{"formula": "tetragonal IrBaSi3", "sg": "I4mm, No. 107", "xc": "r2SCAN meta-GGA", "modulus of rigidity (G) [GPa]": 57.4, "tensile modulus [GPa]": 146, "Poisson's ratio ν": 0.27, "volumetric mass density [g/cm³]": 7.09, "bulk modulus −V(∂P/∂V) [GPa]": 105, "Ranganathan–Ostoja-Starzewski anisotropy index": 0.04}
{"formula": "orthorhombic VIrPdS4", "sg": "Imma, No. 74", "xc": "r2SCAN meta-GGA", "average volume per atom [Å^3/atom]": 17.5}